Calculated properties

Compound & Space group & System & Method & Remark & Result \\
\hline
ordered In$_{0.4}$Ga$_{0.4}$Al$_{0.2}$N & R3m, No. 160 & - & PBEsol & - & enthalpy of formation -0.43 eV/atom \\
Sn$_2$Pb$_3$Si$_3$ & R3m, No. 160 & - & r2SCAN & without LO-TO splitting & maximum zone-center phonon frequency (no LO-TO splitting) 524 cm-1 \\
SbSO & I4/mmm & -1% uniaxial strain along [110] & HISS & doubtful & computed minimum direct band gap 1.640 eV \\
Sr$_2$ScO$_3$Cl & P4/nmm, No. 129 & +1.5% uniaxial strain along [110] & PBEsol & - & volume 16.5 Å3/atom \\
ordered HgSe$_{0.5}$Te$_{0.5}$ & P3m1, No. 156 & - & PBEsol & without LO-TO splitting & maximum zone-center phonon frequency (no LO-TO splitting) 167 cm-1 \\
NbPd$_2$ & Immm, No. 71 & -2% biaxial strain in the (100) plane & PBEsol & without LO-TO splitting & maximum zone-center phonon frequency (no LO-TO splitting) 218 cm-1 \\
VCrNi$_8$ & P4/m, No. 83 & +2.4% biaxial strain in the (001) plane & PBEsol & - & volume 10.7 Å3/atom \\
SrLiAs & P-6m2, No. 187 & - & optB88-vdW & - & conduction-band effective mass 0.74 m_e \\
SrMg$_2$NSb & P4/mmm, No. 123 & - & PET-OMAD-S (machine-learned potential) & - & volume 20.1 Å3/atom \\
Zr6IrPd & I4/mmm & - & MS-B86bl & - & volume 20.4 Å3/atom \\
CaHfV2O8 & I-4m2 & - & PBEsol & - & C$_{33}$ 345.8 GPa; C$_{44}$ 46.08 GPa; ν$_H$ 0.332; longitudinal wave velocity of the polycrystalline aggregate 6.659 km s⁻¹; polycrystalline transverse sound velocity 3.337 km s⁻¹; Debye temperature from elastic constants 482.1 K \\
BaLiIn3 & I-4m2 & on the lattice of BaZnIn3 & r2SCAN & - & electronic density of states near the Fermi level (within about 0.2 eV) 0.412 states/eV per atom \\
ZnSbP & I2$_1$2$_1$2$_1$, No. 24 & - & LDA & - & volume 21.4 Å3/atom \\
CsRbAu2O4 & Amm2 & - & PBEsol & doubtful & harmonic mean of the directional hole effective masses 2.025 m_e \\
NbCoMo$_4$ & Cmm2, No. 35 & +1.6% biaxial strain in the (001) plane & HISS & - & volume 15.0 Å3/atom \\
NaMg$_2$AlS$_4$ & I-42m, No. 121 & -1.2% biaxial strain in the (100) plane & PBEsol & - & E$_{strain}$ 1.260 meV atom⁻¹; half-trace of the in-plane stress tensor (compression negative) -0.759 GPa \\
Pb$_3$SnS$_4$ & C2/m, No. 12 & -1.5% biaxial strain in the (001) plane & r2SCAN & without LO-TO splitting & maximum zone-center phonon frequency (no LO-TO splitting) 239 cm-1 \\
TiPdNiSi & F-43m & - & AM05 & - & volume 13.1 Å3/atom \\
NbMoSi & Ima2, No. 46 & - & PBEsol & - & electronic density of states near the Fermi level (within about 0.2 eV) 0.821 states/eV per atom; G$_{Hill}$ 116.9 GPa; E$_{Hill}$ 299.4 GPa; free-carrier plasma energy averaged over all directions 4.299 eV; direction-averaged ρλ 10.39 10⁻¹⁶ Ω m²; ν$_H$ 0.281 \\
SnSiO4 & C2221 & - & WC & doubtful & harmonic mean of the directional hole effective masses 3.915 m_e \\
ordered Ba$_{0.5}$Ca$_{0.5}$ZnCd & P-3m1, No. 164 & - & r2SCAN & - & density 5.404 g cm⁻³; nearest-neighbor distance averaged over all atoms 3.005 Å; a-axis length 4.809 Å; length of lattice vector c 8.177 Å; ⟨d$_{NN}$⟩ (Cd site, 3-fold coordination) 2.777 Å \\
HfZrTiS6 & P3m1 & - & r2SCAN+D3(BJ) & - & volume 21.4 Å3/atom \\
ordered In$_{0.25}$Ga$_{0.75}$P$_{0.75}$As$_{0.25}$ & Amm2, No. 38 & - & HSE06 & - & maximum distance from As to its first-shell neighbors 2.485 Å \\
ordered ZrIn$_{0.5}$Al$_{0.5}$ & Cmmm, No. 65 & - & PBEsol & - & volume 20.1 Å3/atom \\